Calculated properties

| formula | functional | remark | 298 K activation enthalpy for the doublet channel measured from the separated-reactant asymptote [kJ/mol] |
|---|---|---|---|
| GaF₂ + GeH₃F abstraction channel of the gas-phase GaF₃ + GeH₃ reaction | PW6B95-D3(BJ)//ωB97X-D3(BJ) | the same calculation in ωB97M-V missed its lab check on activation energies | -24.1 |